- Cu₃Ni₃S₈ (space group R3̄m, rhombohedral), substitutional Au impurity at the Cu site (6-fold site), on 1 of 6 sublattice sites: HSEsol density of states N(E) averaged over approximately E_F ± 0.4 eV 0.465 states/eV per atom
- Mo₃TiZr₂N₆ (space group P312, trigonal), neutral vacancy on the Zr sublattice (site 2 of 2), calculated in a cell of 36 atoms: OFR2 density of states N(E) averaged over approximately E_F ± 0.4 eV 0.397 states/eV per atom
- SnAg₂AsSe₄ (space group P1, triclinic), neutral vacancy on the Se sublattice (next to 3 Ag, 2 As and 1 Sn), calculated in a cell of 32 atoms: r2SCAN+rVV10 density of states N(E) averaged over approximately E_F ± 0.4 eV 0.267 states/eV per atom
- GaPtSi (space group F4̄3m, cubic), substitutional Sb impurity at the Si site, on 1 of 8 sublattice sites: r2SCAN meta-GGA density of states N(E) averaged over approximately E_F ± 0.4 eV 0.280 states/eV per atom
- GeSbTe₃, substitutional As impurity at the Ge site in a sheet, 25% As-doped: HLE17 (remark: doubtful) density of states N(E) averaged over approximately E_F ± 0.4 eV 0.542 states/eV per atom
- Cu₃NiTi₄ (space group Pmm2, orthorhombic): r2SCAN-L density of states N(E) averaged over approximately E_F ± 0.4 eV 0.664 states/eV per atom
- W3MoSi8 (space group P4/mmm), neutral W vacancy (site 1 of 2), 48-atom cell: DFT (PBEsol) density of states N(E) averaged over approximately E_F ± 0.4 eV 0.173 states/eV per atom
- BaSr8Ca4 (space group I4/m): HSE03 density of states N(E) averaged over approximately E_F ± 0.4 eV 1.108 states/eV per atom
- RuHfGe (space group Cc, monoclinic), substitutional Bi impurity at the Ge site (next to 3 Hf and 6 Ru), on 1 of 12 sublattice sites: r2SCAN+SOC density of states N(E) averaged over approximately E_F ± 0.4 eV 0.333 states/eV per atom
- W₃HfC₄ (space group P1̄, triclinic), substitutional Zr impurity at the W site (site 2 of 2), on 1 of 12 sublattice sites: r2SCAN meta-GGA (remark: doubtful: the cells may differ in a second way, such as a distortion that only some of them made, so their differences needn't come from the stated change) density of states N(E) averaged over approximately E_F ± 0.4 eV 0.277 states/eV per atom
- CuIrCa₂N (space group P4/mmm, tetragonal), substitutional Sb impurity at the Ir site, on 1 of 6 sublattice sites: r2SCAN+SOC density of states N(E) averaged over approximately E_F ± 0.4 eV 0.324 states/eV per atom
- AlTi₄AsN₂ (space group P6̄m2, hexagonal): r2SCAN meta-GGA density of states N(E) averaged over approximately E_F ± 0.4 eV 0.423 states/eV per atom
- WMo2Al (space group P42/mmc), neutral Mo-on-Al antisite, 32-atom cell: HSEsol density of states N(E) averaged over approximately E_F ± 0.4 eV 0.406 states/eV per atom
- MoW₂Ta₃ (space group Cmmm, orthorhombic), neutral antisite Mo on the Ta sublattice (next to 2 Mo and 6 W), calculated in a cell of 36 atoms: N12 density of states N(E) averaged over approximately E_F ± 0.4 eV 0.720 states/eV per atom
- InPt₆W (space group P4/mmm, tetragonal): r2SCAN+SOC density of states N(E) averaged over approximately E_F ± 0.4 eV 0.581 states/eV per atom
- In₄Ni₂Sc₃ (space group P6̄, hexagonal), neutral antisite Ni on the In sublattice (11-fold site), calculated in a cell of 27 atoms: BEEF-vdW density of states N(E) averaged over approximately E_F ± 0.4 eV 0.551 states/eV per atom
- InPd₆Ti (space group P4/mmm, tetragonal): HSE06 hybrid DFT density of states N(E) averaged over approximately E_F ± 0.4 eV 0.253 states/eV per atom
- Ca5Al4 (space group C2/m), neutral Ca vacancy (7-fold site), 36-atom cell: r2SCAN meta-GGA density of states N(E) averaged over approximately E_F ± 0.4 eV 0.692 states/eV per atom
- GaSc₄N₃ (space group P6₃/mmc, hexagonal): HISS density of states N(E) averaged over approximately E_F ± 0.4 eV 0.167 states/eV per atom
- Pd₁₃B₂ (space group P1̄, triclinic), substitutional Pt impurity at the Pd site (site 6 of 7), on 1 of 26 sublattice sites: DFT (PBEsol) density of states N(E) averaged over approximately E_F ± 0.4 eV 1.030 states/eV per atom
- SnFe₆Si (space group P4/mmm, tetragonal), substitutional Ge impurity at the Sn site, on 1 of 4 sublattice sites: OFR2 density of states N(E) averaged over approximately E_F ± 0.4 eV 0.797 states/eV per atom, spin polarisation of the electronic states near the Fermi level -18.90 %, total spin moment m_s of the cell 45.56 μB, highest spin magnetic moment among all atomic sites 2.617 μB
- Y3GaSi3 (space group Imm2): r2SCAN+SOC density of states N(E) averaged over approximately E_F ± 0.4 eV 0.424 states/eV per atom
- VTi₂Ta₃C₆ (space group P1̄, triclinic), substitutional W impurity at the Ta site (site 2 of 2), on 1 of 6 sublattice sites: SCAN+rVV10 density of states N(E) averaged over approximately E_F ± 0.4 eV 0.350 states/eV per atom
- Ir₇Sc₄Ge₆ (space group Im3̄m, cubic), substitutional Ag impurity at the Ir site (6-fold site), 14.3% Ag-doped: HSE06 hybrid DFT density of states N(E) averaged over approximately E_F ± 0.4 eV 0.298 states/eV per atom
- SnZr₃ (space group Pm3̄m, cubic): HSE06 hybrid DFT density of states N(E) averaged over approximately E_F ± 0.4 eV 0.832 states/eV per atom
- D03 Fe₃Ge, substitutional Co impurity at the Ge site, on 1 of 8 sublattice sites: r2SCAN+rVV10 density of states N(E) averaged over approximately E_F ± 0.4 eV 0.730 states/eV per atom, spin polarisation of the electronic states near the Fermi level -48.75 %, total spin moment m_s of the cell 59.97 μB, highest spin magnetic moment among all atomic sites 2.723 μB
- Hf₃Sc₂YN₆ (space group C2/m, monoclinic): r2SCAN+D3(BJ)+SOC density of states N(E) averaged over approximately E_F ± 0.4 eV 0.233 states/eV per atom
- AlNiLa (space group P2₁/c, monoclinic), substitutional Ga impurity at the Al site, on 1 of 8 sublattice sites: HSE06 hybrid DFT density of states N(E) averaged over approximately E_F ± 0.4 eV 0.393 states/eV per atom
- SnCd₄S₅ (space group I4/mmm, tetragonal): r2SCAN+D3(BJ)-ATM density of states N(E) averaged over approximately E_F ± 0.4 eV 0.088 states/eV per atom
- rutile vanadium dioxide, substitutional Co impurity at the vanadium site, 12.5% Co-doped: DFT (PBEsol) density of states N(E) averaged over approximately E_F ± 0.4 eV 0.530 states/eV per atom, spin polarisation of the electronic states near the Fermi level 53.30 %, total spin moment m_s of the cell 4.931 μB, highest spin magnetic moment among all atomic sites 0.745 μB
- GaZnMg₆ (space group Amm2, orthorhombic), substitutional In impurity at the Ga site, on 1 of 8 sublattice sites: r2SCAN meta-GGA density of states N(E) averaged over approximately E_F ± 0.4 eV 0.352 states/eV per atom
- Ca2CuGa3Al4 (space group P-4m2): HSE06 hybrid DFT density of states N(E) averaged over approximately E_F ± 0.4 eV 0.219 states/eV per atom